Computed values

Q: What does PET-MAD-S 1.6 (machine-learned potential) give for monoclinic Zr2NbV2Re [C2/m, no. 12]?
A: The lowest optical phonon at the zone centre (negative if imaginary) is 128.3 cm⁻¹.

Task: estimate the rev-vdW-DF2 result for trigonal CdAl2SnO6 [P-3m1, no. 164] (-1.5% biaxial strain parallel to (0001)).
Answer: lowest optical phonon at the zone centre (negative if imaginary) 54.02 cm⁻¹

Q: What does PET-MAD-S 1.6 (machine-learned potential) give for tetragonal HfZrSi2S8 [P422, no. 89]?
A: The lowest optical phonon at the zone centre (negative if imaginary) is 87.51 cm⁻¹.

Task: estimate the PBEsol result for orthorhombic MgCd2ZnSe4 [Amm2, no. 38].
Answer: lowest optical phonon at the zone centre (negative if imaginary) 36.91 cm⁻¹

Q: What does optB88-vdW give for cubic Ba2ZrPbO6 [Fm-3m, no. 225]?
A: The lowest optical phonon at the zone centre (negative if imaginary) is -102.1 cm⁻¹.

Q: What does PET-OMAD-S (machine-learned potential) give for stannite Cu2CdSnSe4?
A: The lowest optical phonon at the zone centre (negative if imaginary) is 46.15 cm⁻¹.

Q: What does LDA give for a sheet of SnSb2Te4 (+1.6% biaxial strain in its plane)?
A: The lowest optical phonon at the zone centre (negative if imaginary) is 33.47 cm⁻¹.

Q: What does MACE-MPA-0+D3(BJ) (machine-learned potential) give for monoclinic Sn4Se5S3 [Cm, no. 8]?
A: The lowest optical phonon at the zone centre (negative if imaginary) is 54.39 cm⁻¹.

Task: estimate the MACE-MPA-0 (machine-learned potential) result for tetragonal Hg2SeTe [P-4m2, no. 115] (constrained to the Cd2SeTe lattice).
Answer: lowest optical phonon at the zone centre (negative if imaginary) 19.19 cm⁻¹

Q: What does PET-OMat-S (machine-learned potential) give for CuInSn [Cm]?
A: The lowest optical phonon at the zone centre (negative if imaginary) is 51.63 cm⁻¹.

Q: What does PET-OMat-S (machine-learned potential) give for tetragonal InGa2P2Sb [I-4m2, no. 119] (constrained to the InGa2As2Sb lattice)?
A: The lowest optical phonon at the zone centre (negative if imaginary) is 64.54 cm⁻¹.

Task: estimate the r²SCAN result for cubic K3Bi [Fm-3m, no. 225].
Answer: lowest optical phonon at the zone centre (negative if imaginary) 55.92 cm⁻¹